{"compound": "Cu2 Ga1 O4 Sc1 (11-20) surface", "space_group": "#164", "system": "4.6 Å film", "method": "GGA-PBEsol", "theoretical band gap [eV]": 0.80}
{"compound": "Ge5 Pb1 (001) surface", "space_group": "#12", "system": "9.8 Å film", "method": "PBE+D3", "theoretical band gap [eV]": 0.00}